Q: What does r2SCAN with independent particles and G0W0's gap give for α-Ga2O3 (gap: G0W0, wavelength: 193, thickness: 500)?
A: The spread of the onset of absorption between polarisations is 0.05 eV, the absorption coefficient at 193 nm is 12.61 per μm, the limiting solar efficiency of a film 500 nm thick is 0.0 %, the electronic permittivity by independent particles is 3.55 and the Abbe number is 57.8.
In the lab, it shows an electronic permittivity of 3.69 (α, corundum).

Task: estimate the r2SCAN+U with independent particles and r2SCAN+U's gap result for CuV2O6 [P-1].
Answer: spread of the onset of absorption between polarisations 0.13 eV, electronic permittivity by independent particles 5.70, absorption coefficient at 589 nm 0.00 per μm and limiting solar efficiency of a film 50 nm thick 5.6 %

Task: estimate the r2SCAN with independent particles and HSE06's gap result for tetragonal ordered Ga0.5Al0.5Sb [P-4m2].
Answer: spread of the onset of absorption between polarisations 0.04 eV, electronic permittivity by independent particles 11.58, limiting solar efficiency of a film 500 nm thick 24.9 % and absorption coefficient at 589 nm 5.08 per μm

Q: What does r2SCAN+rVV10 with independent particles and G0W0's gap give for tetragonal Ga2GeTe [I-42d] (gap: G0W0, wavelength: 248, thickness: 500)?
A: The spread of the onset of absorption between polarisations is 0.10 eV, the absorption coefficient at 248 nm is 158.96 per μm, the limiting solar efficiency of a film 500 nm thick is 29.7 % and the electronic permittivity by independent particles is 12.34.

Task: estimate the r2SCAN with independent particles and HSE06's gap result for tetragonal Be4CdTe5 [I-4m2].
Answer: spread of the onset of absorption between polarisations 0.38 eV, electronic permittivity by independent particles 7.08, limiting solar efficiency of a film 500 nm thick 2.7 % and absorption coefficient at 589 nm 0.00 per μm

Task: estimate the r2SCAN with independent particles and HSE06's gap result for CdGaSbTe [Pmn21] (gap: HSE06, wavelength: 589, thickness: 500).
Answer: spread of the onset of absorption between polarisations 0.16 eV, absorption coefficient at 589 nm 13.66 per μm, limiting solar efficiency of a film 500 nm thick 27.0 % and electronic permittivity by independent particles 10.35

Q: What does r2SCAN with independent particles and HSE06's gap give for tetragonal AgAsIn2Te2 [I-4m2]?
A: The spread of the onset of absorption between polarisations is 0.32 eV, the electronic permittivity by independent particles is 9.91, the limiting solar efficiency of a film 500 nm thick is 19.9 % and the absorption coefficient at 589 nm is 11.64 per μm.

Q: What does r2SCAN+rVV10 with independent particles and HSE06's gap give for tetragonal Sn3SrTe4 [P4/mmm]?
A: The spread of the onset of absorption between polarisations is 0.09 eV, the electronic permittivity by independent particles is 27.50, the limiting solar efficiency of a film 500 nm thick is 14.7 % and the absorption coefficient at 589 nm is 100.12 per μm.

Task: estimate the r2SCAN+rVV10 with independent particles and HSE06's gap result for Cu2GeSeS2 [Cc].
Answer: spread of the onset of absorption between polarisations 0.22 eV, electronic permittivity by independent particles 10.08, limiting solar efficiency of a film 500 nm thick 31.0 % and absorption coefficient at 589 nm 20.93 per μm

Task: estimate the r2SCAN with independent particles and HSE06's gap result for monoclinic BiO2 [C2/c].
Answer: spread of the onset of absorption between polarisations 0.21 eV, electronic permittivity by independent particles 5.56, limiting solar efficiency of a film 500 nm thick 13.2 % and absorption coefficient at 589 nm 0.00 per μm

Task: estimate the r2SCAN with independent particles and HSE06's gap result for CuPt-ordered Ga0.5Al0.5As.
Answer: spread of the onset of absorption between polarisations 0.07 eV and electronic permittivity by independent particles 9.24

Q: What does r2SCAN with independent particles and HSE06's gap give for cubic O3SrTi [Pm-3m] (gap: HSE06, wavelength: 589, thickness: 500)?
A: The spread of the onset of absorption between polarisations is 0.00 eV, the absorption coefficient at 589 nm is 0.00 per μm, the limiting solar efficiency of a film 500 nm thick is 0.4 %, the electronic permittivity by independent particles is 4.96 and the Abbe number is 18.4.
In the lab, O3SrTi (Pm-3m) shows an electronic permittivity of 6.1 (from refractive index squared).

Task: estimate the r2SCAN+rVV10 with independent particles and HSE06's gap result for monoclinic ordered SnTe0.5S0.5 [P2_1/m] (gap: HSE06, wavelength: 589, thickness: 500).
Answer: spread of the onset of absorption between polarisations 0.15 eV, absorption coefficient at 589 nm 37.85 per μm, limiting solar efficiency of a film 500 nm thick 22.5 % and electronic permittivity by independent particles 16.83

Task: estimate the r2SCAN+U with independent particles and r2SCAN+U's gap result for triclinic O7V4 [P-1].
Answer: spread of the onset of absorption between polarisations 0.17 eV, electronic permittivity by independent particles 11.36, absorption coefficient at 589 nm 13.77 per μm and limiting solar efficiency of a film 50 nm thick 2.39 %

Task: estimate the r2SCAN with independent particles and HSE06's gap result for monoclinic AlCdCuTe3 [Cc].
Answer: spread of the onset of absorption between polarisations 0.18 eV, electronic permittivity by independent particles 7.76, limiting solar efficiency of a film 500 nm thick 23.9 % and absorption coefficient at 589 nm 2.87 per μm

Q: What does r2SCAN with independent particles and HSEsol's gap give for rhombohedral In4S8Sn [R3m] (gap: own, wavelength: 589, thickness: 500)?
A: The spread of the onset of absorption between polarisations is 0.04 eV, the absorption coefficient at 589 nm is 0.71 per μm, the limiting solar efficiency of a film 500 nm thick is 15.3 % and the electronic permittivity by independent particles is 6.46.

Task: estimate the r2SCAN+U with independent particles and r2SCAN+U's gap result for Cu3(AsO4)2 [P-1].
Answer: spread of the onset of absorption between polarisations 0.18 eV, electronic permittivity by independent particles 4.15, absorption coefficient at 589 nm 0.00 per μm and limiting solar efficiency of a film 50 nm thick 7.6 %

Task: estimate the r2SCAN with independent particles and HSE06's gap result for monoclinic AgGaTe3Zn [Cm].
Answer: spread of the onset of absorption between polarisations 0.47 eV, electronic permittivity by independent particles 8.60, limiting solar efficiency of a film 500 nm thick 27.8 % and absorption coefficient at 589 nm 5.25 per μm

Q: What does r2SCAN+U with independent particles and HSE06's gap give for pyrophanite (MnO3Ti) [R-3] (gap: HSE06, wavelength: 589, thickness: 500)?
A: The spread of the onset of absorption between polarisations is 0.00 eV, the absorption coefficient at 589 nm is 0.00 per μm, the limiting solar efficiency of a film 500 nm thick is 0.7 %, the electronic permittivity by independent particles is 5.05 and the Abbe number is 15.1.

Q: What does r2SCAN with independent particles and r2SCANh's gap give for tetragonal GaInTe4Zn [I-4] (gap: own, wavelength: 589, thickness: 500)?
A: The spread of the onset of absorption between polarisations is 0.05 eV, the absorption coefficient at 589 nm is 2.20 per μm, the limiting solar efficiency of a film 500 nm thick is 22.0 % and the electronic permittivity by independent particles is 8.33.

Q: What does r2SCAN+rVV10 with independent particles and HSE06's gap give for hexagonal Al12CdO19 [P6_3/mmc] (gap: HSE06, wavelength: 589, thickness: 500)?
A: The spread of the onset of absorption between polarisations is 0.45 eV, the absorption coefficient at 589 nm is 0.00 per μm, the limiting solar efficiency of a film 500 nm thick is 0.0 %, the electronic permittivity by independent particles is 3.07 and the Abbe number is 54.1.

Task: estimate the r2SCAN+U with independent particles and r2SCAN+U's gap result for monoclinic LaMo2O6 [P2_1].
Answer: spread of the onset of absorption between polarisations 0.10 eV, electronic permittivity by independent particles 5.48, absorption coefficient at 589 nm 13.64 per μm and limiting solar efficiency of a film 50 nm thick 11.9 %

Task: estimate the r2SCAN with independent particles and HSE06's gap result for rhombohedral AlCOY [R-3m].
Answer: spread of the onset of absorption between polarisations 0.10 eV, electronic permittivity by independent particles 6.84, limiting solar efficiency of a film 500 nm thick 10.2 % and absorption coefficient at 589 nm 0.00 per μm

Task: estimate the r2SCAN with independent particles and HSE06's gap result for zircon-type LuO4V [I4_1/amd] (gap: HSE06, wavelength: 589, thickness: 500).
Answer: spread of the onset of absorption between polarisations 0.05 eV, absorption coefficient at 589 nm 0.00 per μm, limiting solar efficiency of a film 500 nm thick 0.0 %, electronic permittivity by independent particles 4.28 and Abbe number 28.7